Simulation summary

BaAlC (R-3m) was studied in r2SCAN+rVV10, where its E_f equals -0.13 eV per atom.

Within r2SCAN+rVV10, LiMg2Al5Te10 (I-4) is found to have an E_f of -0.71 eV per atom.

NaSr6O6(O2) (P2_1/c) was studied in r2SCAN, where its E_f equals -2.53 eV per atom.

Within r2SCAN, NbCoNi14Cu14H16 (P4) is found to have an E_f of 0.01 eV per atom.